Calculated properties

Q: What does DFT-r2SCAN give for an O atom (bonded to 2 Ga and 1 Zn at 1.81 to 1.95 Å) in amorphous InGaZnO4 (cooled at 3 K/ps) (defect-free, quenched sample 1) (remark: such values missed their lab check; a learned potential made the glass)?
A: The ¹⁷O QCC (C_Q) is 4.75 MHz and the asymmetry ηQ of the quadrupole coupling tensor is 0.78.